First-principles data

formula  space group  method  remark  ρ_calc [g cm⁻³]
Fe5ZnAl2  I4/mmm, no. 139  DFT-r2SCAN  -  6.67
BaAlBO4  Cm, no. 8  DFT-r2SCAN  elastically unstable  4.19
Sr2MoO5  C2/m, no. 12  DFT-r2SCAN  elastically unstable  4.24
Ba3Ca3Cr2N8  P2_12_12_1, no. 19  DFT-r2SCAN  -  4.61